DFT (PBEsol) run on tetragonal Ti₂CuH₂(100) (space group I4/mmm, No. 139), film 9.3 angstroms in thickness finished: calculated bandgap energy = 0.00 eV